Simulation summary

When WMoPt4 in P4/mmm (+2.4% uniaxial strain along [001]) is calculated with r2SCAN, the mean ε_trans is -0.699 %.

We ran r2SCAN on CdAl4P4Te in R3m (uniaxially strained by +1% along [11-20]) and found that its mean ε_trans is -0.251 %.

When Pt3Ag2Cu in P-3m1 (uniaxially strained by +1% along [11-20]) is calculated with r2SCAN, the mean ε_trans is -0.319 %.

We ran r2SCAN on Pb2Sn2S3Se in R-3m (uniaxially strained by -1.5% along [0001]) and found that its mean ε_trans is 0.507 %.

When PtTe in R-3m (uniaxially strained by -2.4% along [1-100]) is calculated with r2SCAN+D3(BJ), the mean ε_trans is 0.940 %.

We ran r2SCAN on SrRuO3 in I4/mcm (+1% uniaxial strain along [001]) and found that its mean ε_trans is -0.303 %.

We ran r2SCAN on Zn3S2Te in I-4m2 (uniaxially strained by -1% along [001]) and found that its mean ε_trans is 0.359 %.

We ran r2SCAN on CuNb2S5O in P1 (uniaxially strained by +3% along [010]) and found that its mean ε_trans is -0.831 %.

When In4AsPSb2 in I-4 (uniaxially strained by -1% along [001]) is calculated with r2SCAN, the mean ε_trans is 0.352 %.

We ran r2SCAN+D3(BJ) on tin disulfide in R-3m (uniaxially strained by +1.5% along [1-100]) and found that its mean ε_trans is -0.395 %.

When NaMgBN2 in I-4m2 (uniaxially strained by -2.25% along [001]) is calculated with r2SCAN, the mean ε_trans is 0.797 %.

When MgCd4O5 in I-4 (-1.5% uniaxial strain along [001]) is calculated with HSE06, the mean ε_trans is 0.675 %.